| crystal | space group | experiment | theory | result |
|---|---|---|---|---|
| BaAcScHfO6 | P-1 | - | r2SCAN | calculated density 7.99 g cm⁻³; energy relative to the most stable decomposition products 12 meV/atom; crystal binding energy relative to isolated atoms 7.03 eV/atom |
| PbNi2F6 | P42/mnm, tetragonal | - | r2SCAN+U | enthalpy of formation -2.35 eV/atom |
| Na2CuBe3P3 | P-6m2 | - | r2SCAN+rVV10 | enthalpy of formation -0.42 eV/atom |
| MnI2 | Fd-3m, cubic | MnI2 (P-3m1): formation enthalpy = -243 kJ/mol (298 K) | r2SCAN+U | enthalpy of formation -0.86 eV/atom |
| NaGd(SO4)2·H2O | P3221, trigonal | - | r2SCAN+rVV10 | calculated density 3.77 g cm⁻³; energy relative to the most stable decomposition products -6 meV/atom; crystal binding energy relative to isolated atoms 4.83 eV/atom |
| BPS4 | P-4n2 | - | r2SCANh | magnetization M 0.00 μB/atom |
| CrAs2O7 | P1 | - | r2SCANh | site magnetic moment (max.) 1.68 μB; spontaneous magnetization 0.20 T; energy gain of the FM state over the most stable alternative spin configuration 0.0 meV per magnetic atom |
| CsLiF2 | C2/c, monoclinic | - | PBE | shear modulus 9 GPa; elastic modulus 24 GPa |
| LiFeO2 | Cccm, orthorhombic | LiFeO2 (tetragonal, I41/amd): ordered moment = 4.5 μB (for Fe, 77 K) | r2SCAN | site magnetic moment (max.) 3.87 μB; spontaneous magnetization 0.00 T; energy gain of the FM state over the most stable alternative spin configuration -111.1 meV per magnetic atom |
| Li5Cu3Re8O32 | P2, monoclinic | - | r2SCAN | calculated density 3.13 g cm⁻³; energy relative to the most stable decomposition products 28 meV/atom; crystal binding energy relative to isolated atoms 5.32 eV/atom |
| TiMoB2 | Amm2, orthorhombic | - | PBE | mean atomic volume 10.3 Å^3/atom |
| YZn3 | Pnma, orthorhombic | - | PBE | magnetization M 0.00 μB/atom |
| Ag2Ta4O11 | Cm, monoclinic | - | r2SCAN | calculated density 8.37 g cm⁻³; energy relative to the most stable decomposition products 30 meV/atom; crystal binding energy relative to isolated atoms 6.62 eV/atom |
| Ca3Rh4Si4 | I-43m, cubic | - | r2SCAN | enthalpy of formation -0.96 eV/atom |
| TaO2F | Pmma | - | r2SCAN+rVV10 | enthalpy of formation -3.26 eV/atom |
| SrY2BeO5 | Ima2, orthorhombic | - | r2SCAN | calculated density 5.04 g cm⁻³; energy relative to the most stable decomposition products 213 meV/atom; crystal binding energy relative to isolated atoms 6.39 eV/atom |
| Ag2TiBr6 | C2, monoclinic | - | r2SCAN+rVV10 | theoretical E_gap 1.11 eV |
| RbScI3 | P63/mmc, hexagonal | - | r2SCAN+rVV10 | enthalpy of formation -1.46 eV/atom |
| Pt5AgP | P4/mmm | - | r2SCAN | bulk modulus K 222 GPa |
| NaLiCrO4 | Cmcm, orthorhombic | - | r2SCAN | calculated density 2.80 g cm⁻³; energy relative to the most stable decomposition products 11 meV/atom; crystal binding energy relative to isolated atoms 4.59 eV/atom |
| K2CuFeI6 | P21/c, monoclinic | - | r2SCAN+rVV10 | calculated density 4.73 g cm⁻³; crystal binding energy relative to isolated atoms 2.74 eV/atom |
| AcPtSb | P63/mmc | - | r2SCAN+rVV10 | shear modulus 35 GPa; elastic modulus 94 GPa |
| Cs3RbBiH | Cmc21, orthorhombic | - | r2SCAN+rVV10 | magnetization M 0.00 μB/atom |
| Na2MnScO3F | P4/nmm, tetragonal | - | r2SCAN+U | theoretical E_gap 3.00 eV |